Calculated properties

Compound; Space group; System; Method; μ(Pt) [μB]; Defect relaxation volume [Å3]; Closest Pt-Al contact [Å]; Closest Pt-Ta contact [Å]
Ta2AlC; P63/mmc, No. 194; Pt-on-Al substitution (PtAl); r²SCAN; 0; 2.1; 2.78; 2.83